First-principles data

compound & symmetry & system & functional & remark & result \\
\hline
tetragonal BaPbO3 & I4/mcm & +2% biaxial strain in the (100) plane, other dimensions held & optPBE-vdW & - & energy relative to the unstrained cell 8.258 meV/atom; mean in-plane stress, positive in tension 4.138 GPa \\
ordered Hf$_{0.5}$Zr$_{0.5}$S$_2$ & P$\bar{3}$m1 & biaxial ε$_∥$ = +0.75%, (0001) plane & rev-vdW-DF2 & - & energy relative to the unstrained cell 1.200 meV/atom; mean in-plane stress, positive in tension 1.177 GPa \\
gold (Au) & - & ε_[111] = -0.75%, uniaxial & optB86b-vdW & doubtful: the k-mesh, or the interpolation on it, may be too coarse & energy relative to the unstrained cell -0.095 meV/atom; uniaxial stress, positive in tension -0.014 GPa \\
anatase hafnium dioxide & I4$_1$/amd & ε_[001] = -2%, uniaxial & r²SCAN & - & energy relative to the unstrained cell 2.840 meV/atom; uniaxial stress, positive in tension -3.119 GPa \\